formula; space group; system; theory; remark; result
W2RuSe4; P-1; (001)-oriented surface, 13.4 Å thick; r2SCAN; -; surface energy per unit area 0.26 J m-2
MgIrZn; I4mm; (110)-oriented surface, 4.4 Å thick; r2SCAN; -; density of states within about 0.2 eV of the Fermi energy 0.646 states/eV per atom
TiV2WSi2; Pm; -; PBEsol; -; cell volume per atom 13.7 Å³/atom
LiCeCu2P2; -; (11-20)-cut slab, thickness ≈ 8 Å; PBEsol; -; vacuum work function 3.39 eV
Y6As5S; C2/m; -; PBEsol; -; density of states within about 0.4 eV of the Fermi energy 0.180 states/eV per atom
HfZrPtSe6; P3m1; neutral Pt_Se (site 5 of 6), 36-atom cell, μi = μi(pure element); optB88-vdW; doubtful: it includes the strain energy of another functional's geometry; defect formation energy 1.60 eV
NbWAlC; P-3m1; neutral Va_C (next to 6 W), 32-site supercell; MS1; -; density of states within about 0.4 eV of the Fermi energy 0.353 states/eV per atom
alpha-Sn; -; Li_Sn, 1/32 substitution; HSE12; -; density of states within about 0.4 eV of the Fermi energy 0.238 states/eV per atom
Hf4SnS10; C2/m; 2D sheet, number of layers: 1; r2SCAN+D3(BJ); -; effective mass of electrons 0.44 m₀
CsCl-type GdCu; -; (110)-oriented surface, 14.6 Å thick; r2SCAN; -; "density of states within about 0.2 eV of the Fermi energy 0.811 states/eV per atom; electron spin polarization in an energy window around EF 14.51 %; highest spin magnetic moment among all atomic sites 7.275 μB"
BaAg3Sb2; P-1; neutral N_i, 24-site supercell; HSEsol; -; density of states within about 0.4 eV of the Fermi energy 0.170 states/eV per atom
monoclinic ScOF; -; (010)-oriented surface, 5.1 Å thick; r2SCAN; -; "mean nearest-neighbor separation 1.961 Å; distance between the top and bottom atomic planes of the slab 4.081 Å; shortest interatomic distance 1.864 Å"
NiSnSb; R-3m; In_Sn, x_In = 25%; r2SCAN; -; "lattice parameter a 4.466 Å; c-axis length 21.49 Å; ⟨dNN⟩ (dopant site, 4-fold coordination) 2.738 Å; change in average atomic volume -0.925 %"
AlB5N6; P3m1; -; GW (G0W0 from HSE06); -; "calculated widest band gap in the vicinity of the Fermi level 5.291 eV; calculated energy gap between occupied and unoccupied states 5.291 eV"
Pt2S3Se; Cm; -; r2SCAN-L; -; calculated minimum direct energy gap 0.631 eV
Hf5Zn3; P4/mmm; -; WC; doubtful: it includes the strain energy of another functional's geometry; formation energy per atom -0.17 eV atom⁻¹
Pt3Ni5GeSi3; Pm; neutral O_i, 24-site supercell; r2SCAN; -; density of states within about 0.4 eV of the Fermi energy 0.288 states/eV per atom
TiMn2S6; C2/m; 2D sheet, 2 layers thick; HSE06; doubtful: this k-mesh is coarse for a metal; ionization potential (IP) 6.00 eV
As2OS2; P1; neutral As_i, 30-atom cell, μi = μi(pure element); LDA; doubtful: it includes the strain energy of another functional's geometry; defect formation energy 1.08 eV
Ag2GaBO4; I-4; -; MACE-MPA-0 (machine-learned potential); -; cell volume per atom 11.7 Å³/atom
La2CuZn4Al3; P-4m2; Cd substituting for Al (4-fold site), 16.7% Cd; HSE06; -; density of states within about 0.4 eV of the Fermi energy 0.424 states/eV per atom
ScHfTi2Sb2; I4mm; -; SevenNet-l3i5 (machine-learned potential); -; formation energy per atom -0.61 eV atom⁻¹
BaHBrCl; Pm; -; PBEsol; -; cell volume per atom 25.8 Å³/atom
Ti4Pt5Zn; P4/mmm; (101) surface, 11.1 Å film; PBEsol; -; vacuum work function 4.29 eV